Pd$_{5}$Pt (C2/m), (010) facet, 12.4 Å thick layer by optB86b-vdW (remark: doubtful: it includes the strain energy of another functional's geometry) → surface energy σ 2.04 J/m²
Pd4Au5 (Immm), (001) surface, 11.9 Å film by DFT-LDA (remark: doubtful: it includes the strain energy of another functional's geometry) → surface energy σ 2.17 J/m²
FeYGe (I4/mmm), (100) facet, 6.0 Å thick layer by SevenNet-l3i5 (machine-learned potential) → surface energy σ 1.24 J/m²
CuPt$_{2}$ (Cmcm), (001) facet, 5.8 Å thick layer by GGA-PBEsol → density of electronic states g(E) within roughly 0.2 eV on either side of the Fermi level 1.257 states/eV per atom
calcium metagermanate perovskite (Pnma), (001) facet, 5.3 Å thick layer by GGA-PBEsol → mean nearest-neighbor separation 1.908 Å, extent of the slab's atomic coordinates along the surface normal 4.446 Å, separation of the closest pair of atoms 1.757 Å
In2Al5P4Sb3 (Cm), neutral P-on-Sb antisite (next to 3 Al and 1 In), 70-atom cell, from the pure elements by GGA-PBEsol → defect formation enthalpy ΔH$_{f}$ -0.76 eV
RbK2LaI6 (R3), neutral I vacancy (site 2 of 2), 30-atom cell by HSE → calculated width of the largest electronic gap close to E$_{F}$ 3.474 eV, calculated HOMO-LUMO energy gap ΔE$_{HL}$ 0.894 eV, total magnetization of the cell 1 Bohr magnetons, largest on-site spin moment 0.213 Bohr magnetons
Sc5Al3 (P4/mmm) by mBEEF → density of electronic states g(E) within roughly 0.4 eV on either side of the Fermi level 0.825 states/eV per atom
Cd$_{5}$STe$_{4}$ (Cm) by r²SCAN → volume per atom 33.2 Å³ per atom
Al$_{4}$C$_{3}$ (aluminum carbide) (C2/m) by DFT-LDA → median energy of optical excitations 5.634 eV
SnFe$_{3}$ (P6$_{3}$/mmc), (10$\bar{1}$0) facet, 4.6 Å thick layer by GGA-PBEsol → surface energy σ 1.37 J/m²
Ti3InAl2 (P4/mmm), Mo substituting for Ti (next to 8 Al and 4 Ti), 1 in 12 by r²SCAN → a-axis length 2.874 Å, c 12.25 Å, mean distance between the dopant and its 12 nearest neighbours 2.821 Å, ΔV/V (per-atom volumes) -0.795 %
Fe3Al2B2 (Cmmm), (100) surface, 4.3 Å film by GGA-PBEsol → magnetic moment per atom 0.56 μB per atom
In$_{2}$Nb$_{5}$ (C2/m) by HSE → calculated band gap E$_{g}$ 0.00 eV
W$_{4}$Nb (C2/m), (100) facet, 19.4 Å thick layer by HSE (remark: doubtful: it includes the strain energy of another functional's geometry) → surface energy σ 3.85 J/m²
GaTaO$_{4}$ (gallium tantalate) (Pnc2) by GGA-PBEsol → volume per atom 10.6 Å³ per atom
In$_{5}$As$_{2}$Sb$_{3}$ (Imm2), (100) facet, 9.0 Å thick layer by r²SCAN → E$_{vac}$ − E$_{VBM}$ 4.92 eV
HgCd$_{4}$S$_{3}$Se$_{2}$ (Cm), substitutional zinc impurity at the cadmium site (Zn$_{\mathrm{Cd}}$) (next to 4 Se), substitution level 1/12 by GGA-PBEsol → calculated width of the largest electronic gap close to E$_{F}$ 0.309 eV, calculated HOMO-LUMO energy gap ΔE$_{HL}$ 0.309 eV
Zn$_{6}$AuPt$_{2}$ (C2/m) by HSE → density of electronic states g(E) within roughly 0.4 eV on either side of the Fermi level 0.220 states/eV per atom
Sc$_{2}$AsPO$_{6}$ (R3m) by GGA-PBEsol → S-wave velocity of the polycrystalline material 2.866 km s⁻¹, elastic Debye temperature θ$_{D}$ 396.3 K
Cr3Fe3GeAs2 (P-62m), (10-10) surface, 15.3 Å film by HSE (remark: doubtful) → workfunction 4.19 eV
MAX-phase GaMo$_{2}$C, substitutional silicon impurity at the gallium site (Si$_{\mathrm{Ga}}$), substitution level 1/8 by HSE (remark: doubtful: it includes the strain energy of another functional's geometry) → substitutional energy 0.05 eV
NaBa2O6I (Fm-3m), (110) surface, 8.8 Å film by GGA-PBEsol → electron affinity χ 3.61 eV
1T-silicon ditelluride by r²SCAN+rVV10 (remark: doubtful) → density of electronic states g(E) within roughly 0.4 eV on either side of the Fermi level 0.353 states/eV per atom
Pb3S2Se (P21/m), (010) surface, 9.0 Å film by WC (remark: doubtful: the cells may differ in a second way, such as a distortion that only some of them made, so their differences needn't come from the stated change) → E$_{vac}$ − E$_{VBM}$ 4.47 eV
CrScNa$_{2}$Se$_{4}$ (P2/m) by LDA+U → largest on-site spin moment 3.242 Bohr magnetons
Zr$_{2}$HfS$_{4}$Se$_{2}$ (P$\bar{3}$m1), neutral selenium vacancy (V$_{\mathrm{Se}}$), supercell size: 63 atoms, reference: pure elements by MACE-MPA-0+D3(BJ) (machine-learned potential) → defect formation enthalpy ΔH$_{f}$ 2.14 eV
ZrSc$_{5}$P$_{6}$ (C2/m), neutral zirconium antisite on the scandium site (Zr$_{\mathrm{Sc}}$) (site 2 of 3), supercell size: 36 atoms, reference: pure elements by DFT-LDA (remark: doubtful: it includes the strain energy of another functional's geometry) → defect formation enthalpy ΔH$_{f}$ 0.12 eV
Na6H2Cl3F (Cm) by HSE → volume per atom 18.4 Å³ per atom
Nb$_{2}$O$_{5}$ (niobium pentoxide) (C2/m), substitutional cobalt impurity at the niobium site (Co$_{\mathrm{Nb}}$), 25% Co doping by HSE → total magnetization of the cell 2 Bohr magnetons, largest on-site spin moment 1.448 Bohr magnetons
HgCdSe$_{2}$ (I$\bar{4}$2d), substitutional arsenic impurity at the selenium site (As$_{\mathrm{Se}}$), substitution level 1/16 by HSE → substitutional energy 1.98 eV
IrFe$_{7}$ (I4/mmm), (100) facet, 10.1 Å thick layer by MACE-MPA-0 (machine-learned potential) → surface energy σ 2.24 J/m²